Crystal	System	Method	Remark	Solute segregation energy to the energetically preferred site from a substitutional site in bulk MoSi2 (negative if bound) [eV]
B on the Si site at the (112)[1-10] symmetric tilt grain boundary in C11b MoSi2	one solute atom per 0.82 nm²	RPBE	not checked against measurements; the solute relaxes over 1 Å off that site	-1.26